Within r2SCAN+rVV10, (0001)-oriented wurtzite Ga₀.₆₇Sc₀.₃₃N between short-circuited nitrogen-terminated VN(111) electrodes (film thickness 8 cation layers, ordered zigzag chains of the minor cation, B1-VN constrained to the film's in-plane lattice, abrupt junctions, one domain, polarization towards the junction considered) (remark: not checked against measurements; an electrode reconstructed) is found to have a density of atomic contacts across the interface between film-side Ga and electrode-side N of 3.5 per nm², a shortest Ga(film)–N(electrode) distance of 1.99 angstrom, a mean interfacial bond length between film Ga and electrode N of 1.99 angstrom, a density of atomic contacts across the interface between film-side Sc and electrode-side N of 10.6 per nm², a shortest Sc(film)–N(electrode) distance of 2.33 angstrom and a mean interfacial bond length between film Sc and electrode N of 2.34 angstrom.